DFT-PBEsol gives a Co4GaSe8(001) slab (space group F-43m) (slab thickness = 10.0 Å) a calculated band-gap energy of 0.0 eV.